formula & case & functional & remark & average phonon-defect scattering rate at 2 THz due to force-constant changes only [ns⁻¹] & average phonon-defect scattering rate at 3 THz due to force-constant changes only [ns⁻¹] & average phonon-defect scattering rate at 4 THz due to force-constant changes only [ns⁻¹] & average phonon-defect scattering rate at 6 THz due to force-constant changes only [ns⁻¹] & average phonon-defect scattering rate at 8 THz due to force-constant changes only [ns⁻¹] & average phonon-defect scattering rate at 12 THz due to force-constant changes only [ns⁻¹] \\
\hline
β-silicon carbide & Rh-for-C substitution, charge +1, defect conc. 1E20 cm-3, w/o free-carrier scattering & r2SCAN + T-matrix and Boltzmann transport & this method missed its lab check on dopants that give free carriers; the defect's scattering is probably a little low & 0.14 & 0.80 & 4.3 & 130 & 97 & 95 \\